When Co (Fm-3m) ((001) biaxial strain, ε = +1.2%) is calculated with r²SCAN, the magnetization M is 1.85 Bohr magnetons per atom. Measurements on unstrained Co (fcc, Fm-3m) find a saturation moment per atom of 1.74 μB (saturation magnetization).